Computed values

revPBE run on NbMo₂ [P3̄m1] finished: calculated band gap = 0.0 eV